First-principles data

Crystal	Space group	Method	Remark	top zone-centre optical mode [1/cm]
WRu3Si4	R3	HSE06	without LO-TO splitting	450
β-molybdenum monoboride	-	vdW-DF3-opt2	without LO-TO splitting	684